Computed values

hydroxylated monoclinic ZrO2(-111), with 4.5 bridging OH per nm², reaction O-H* + Ru(EtCp)2 → O-Ru(EtCp)* + EtCpH (Ru(EtCp)2 = bis(ethylcyclopentadienyl)ruthenium) at a full inhibitor layer of trimethoxy(propyl)silane (bound by Si(nPr)(OMe)3 + H* → SiC5H13O2* + CH4O; 2.3 per nm²), 1.33 nm² cell, gas at 10 Pa | transition-state theory on HSE06-D3(BJ)//r²SCAN+rVV10 (remark: not checked against measurements; from a constrained structure, not a true saddle; with estimated vibrations) | Arrhenius activation energy of the reaction from the adsorbed state (250 °C): 4.77 eV | log10 of the rate constant of the reaction from the adsorbed state in s⁻¹ (250 °C): -33.5 | log10 of the reaction probability per collision (250 °C): -45.3
gas-phase ion-pair formation e⁻ + Hf(OiPr)3 → Hf(OiPr)2⁺ + OiPr⁻ + e⁻ | ωB97M-V//ωB97X-D3(BJ) (remark: not checked against measurements) | thermochemical threshold energy at 0 K: 9.22 eV
amorphous InGaZnO4, O atom (bonded to 2 In, 1 Ga and 1 Zn; 3.27 Å from the defect) at an O vacancy (charge +2; the missing O was bonded to 3 In and 1 Ga; nearest metals In at 2.1 Å, Ga at 2.3 Å, In at 2.5 Å, In at 3.0 Å and Ga at 3.3 Å) | r²SCAN (remark: such values missed their lab check; a learned potential made the glass; includes a lasting rearrangement of the glass) | quadrupole coupling C_Q of ¹⁷O: 1.34 MHz | field-gradient asymmetry η: 0.88
Sc + Br system (two neutral atoms in free space), lowest electronic state found, relative to the separated-atom limit | scalar-relativistic r²SCAN (remark: not checked against measurements) | interaction energy (0.25 Å apart): 7970.4 eV | interaction energy (0.3 Å apart): 5199.9 eV | interaction energy (0.35 Å apart): 3598.0 eV | interaction energy (0.4 Å apart): 2558.5 eV | interaction energy (0.45 Å apart): 1794.4 eV | interaction energy (0.5 Å apart): 1292.3 eV
tetragonal (P42/nmc) HfO<sub>2</sub> doped with 6.25 at.% Si (cation basis), in-plane lattice fixed to the polar phase's (001) plane at -1% biaxial strain, most stable orientation of this phase, one Hf<sub>30</sub>Si<sub>2</sub>O<sub>64</sub> special quasirandom structure | LDA (remark: the same calculation in r2SCAN+rVV10 missed its lab check; the tetragonal cell is distorted, and is tetragonal only on average) | energy relative to the polar Pca21 film: -7.4 meV per formula unit
the gas-phase reaction GeMe3(SMe) → GeMe3 + SMe | ωB97M(2)//PBE0-D3(BJ) (remark: not checked against measurements) | bond dissociation enthalpy at 298 K: 333.1 kJ/mol
copper [Fm-3m], interstitial H paired with W substituting for Cu, cell with 108 lattice sites, defect–defect distance 1.81 Å, 3 bridging host atoms, H 3-fold coordinated to Cu | PBEsol on rescaled r²SCAN geometries (remark: not checked against measurements; may not be converged with the k-mesh) | binding energy (positive if they attract): -0.083 eV
superlattice built from repeated rutile TiO<sub>2</sub>/SiO<sub>2</sub> (110) bilayers, 2 and 2 cation planes in turn, stress-free, space group Pma2 | GGA-PBEsol (remark: not checked against measurements) | lowest zone-center optical phonon (48-atom cell, no LO-TO splitting): 56 cm-1 | highest zone-center optical phonon (48-atom cell, no LO-TO splitting): 899 cm-1